crystal & symmetry & system & functional & remark & result \\
\hline
As1 Ca1 Cu4 Sb1 & No. 65 & - & WC & - & cell volume per atom 16 Å³ per atom \\
YLuN2 & P-3m1 & at 12 GPa & optB88-vdW & - & cell volume per atom 13 Å³ per atom \\
Al4 P4 S1 Zn1 & No. 160 & - & HSE06 & - & cell volume per atom 20 Å³ per atom \\
K2O & P42/mnm & - & HSE06 & - & calculated band gap 1.9 eV \\
Cu2 S3 Se1 Sn1 Zn1 & No. 9 & - & MACE-MPA-0 (machine-learned potential) & - & cell volume per atom 21 Å³ per atom \\
C$_{18}$H$_{10}$S$_{2}$ & No. 14 & - & SCC-DFTB+LJ (tight binding) & - & calculated band gap 2.7 eV \\
Cs$_{2}$LiCrBr$_{6}$ (cesium lithium chromium bromide) & No. 164 & spins up-up-down & PBEsol & - & average nearest-neighbor distance 2.761 Å \\
Pb2 S3 Sn2 Te1 & No. 25 & -1.2% uniaxial strain along [100] & BEEF-vdW & - & cell volume per atom 29 Å³ per atom \\
Sb2Se5 & C2/m & on the lattice of As2Se5 & r²SCAN+D3(BJ) & - & density of states within about 0.2 eV of the Fermi energy 0.135 states/eV per atom \\
GdNi$_{2}$P$_{2}$ (gadolinium nickel phosphide) & No. 139 & - & HSE06 & doubtful: it includes the strain energy of another functional's geometry & formation energy -1.1 eV per atom \\
As2 Ga2 In5 P5 & No. 44 & - & SevenNet-0+D3(BJ) (machine-learned potential) & - & bulk modulus B 65 GPa \\
Co-Zn-Sn compound Co$_{4}$Zn$_{3}$Sn & No. 139 & - & HSE06 & - & density of states within about 0.2 eV of the Fermi energy 0.280 states/eV per atom; isotropic shear modulus μ (Hill approximation) 95.97 GPa; VRH Young's modulus 243.0 GPa; elastic stiffness coefficient c$_{11}$ 318.8 GPa; elastic stiffness coefficient c$_{12}$ 72.36 GPa; elastic stiffness coefficient c$_{13}$ 128.4 GPa \\